With r2SCAN-D4//ωB97X-D3(BJ), we obtain for the gas-phase dissociative ionization e⁻ + SiH2(NsBu2) → SiH(NsBu2)⁺ + H + 2 e⁻ (remark: not checked against measurements) an E_th (thermochemical, 0 K) of 9.57 eV.

With ωB97M-V/SMD//B3LYP-D4, we obtain for the aqueous AlF2(H2O)-OAl(OH)2(H2O) + OH⁻ reaction (Al–O cleavage, Al2O3 cluster model) (1 M etchant, +3 explicit H2O, hydrolytic cleavage) (remark: this method missed its lab check; includes the metal's uptake of water; the metal may hold too few waters; forms with a further bridge, which can be much lower, were left out) a Gibbs free energy of the reactant complex relative to the separated reactants at 25 °C of -60.3 kJ/mol, a relative Gibbs free energy of the Al–O cleavage TS at 25 °C (separated reactants = 0) of -41.7 kJ/mol and a Gibbs energy ΔG of the post-reactive complex relative to the reactants at infinite separation (25 °C) of -57.8 kJ/mol.

With rev-vdW-DF2//r2SCAN+rVV10, we obtain for the reaction O-H* + Hf(NMe2)4 → O-Hf(NMe2)3* + HNMe2 (Hf(NMe2)4 = tetrakis(dimethylamido)hafnium) at a full inhibitor layer of (diethylamino)trimethylsilane (bound by SiMe3(NEt2) + H* → SiC3H9* + C4H11N; 2.5 per nm²), less one molecule per cell, on amorphous HfO2 with 6.7 OH/nm² (1.19 nm² surface unit cell) (remark: not checked against measurements; from a constrained structure, not a true saddle; one patch of a glass that a learned potential made; the top may be a constrained point on the way into the layer) an apparent activation energy relative to the separated reactants of -0.56 eV and an inhibitor-induced shift in transition-state energy (inhibited minus uninhibited surface, each at its best site) of 1.11 eV.

With LAK on r2SCAN geometries, we obtain for a Zn atom (bonded to 4 O and 1 H; to 4 O without the defect; 1.74 Å from the defect) at interstitial H (charge -1; as H on metal; nearest metals Zn at 1.7 Å, Zn at 1.7 Å, In at 2.8 Å, Ga at 3.0 Å and Zn at 3.4 Å) in amorphous oxide with a metal composition of In:Ga:Zn = 1:1:4 (remark: such values missed their lab check; a learned potential made the glass; usually not the lowest form at this charge; the sign means little, as η is near 1) a zinc-67 quadrupolar coupling C_Q of 23.6 MHz.

Calculations on rutile TiO2 with 1 Ge for Ti in 8 formula units ((110) film at 0% biaxial strain, space group C2/m, the ideal rutile cell's axes a ≤ b) with LDA (remark: not checked against measurements; for one orientation of the dopants) yield a lattice constant a of 4.533 Å, a lattice parameter b of 4.533 Å, a lattice constant c of 2.916 Å, a V/Z of 29.95 Å3 and a maximum absolute deviation of the lattice angles α, β, γ from 90° of 0.1 deg.

With HSE06, we obtain for Ti on C's site in C (Fd-3m) (charge -1, spin 1/2, about D2d symmetry, nucleus: C with 4 C at 1.54 to 1.56 Å, 2.96 Å from the atom with the most spin, mean of 4 alike) a principal ¹³C hyperfine coupling constant of smallest magnitude of -0.28 MHz, a principal ¹³C hyperfine coupling constant of intermediate magnitude of -2.06 MHz, a principal ¹³C hyperfine coupling constant of largest magnitude of -2.07 MHz and a core-polarization contribution to the ¹³C isotropic hyperfine coupling constant of 0.15 MHz.

Calculations on wurtzite Ga0.75Sc0.25N with Y on 4.17% of the cation sites (stress-free, one quasi-random Ga34Sc12Y2N48 cell, uniform polarization reversal through the layered hexagonal structure) with r2SCAN+rVV10 (remark: not checked against measurements) yield an energy barrier to polarisation reversal, ΔE_b of 243.5 meV per formula unit and an energy of the switched state relative to the initial state, with the dopant sites unchanged of 4.2 meV per formula unit.

With transition-state theory on ωB97M-V//r2SCAN+rVV10 (no better than guessing on published processes), we obtain for the initial uptake of tricarbonyl(trimethylenemethane)ruthenium after the inhibitor acetic acid (100 Pa; a layer with a one-molecule gap in each cell wherever it stays) on a-Si3N4 (4.3 NH2/nm², 4.3 NH/nm²) vs. a-SiO2 (4.1 OH/nm²) (10 Pa precursor partial pressure) (remark: r2SCAN+rVV10 missed its lab check on sticking probabilities; first steps on ideal surfaces, not a film's selectivity; one patch of a glass that a learned potential made; the reference surface relaxed to a lower form; the slab has a lower form; this approach missed its lab check on selectivity; uptake on Si3N4 may be too low) a log10 of the relative uptake rate, Si3N4 vs. SiO2, at 150 °C of -0.8.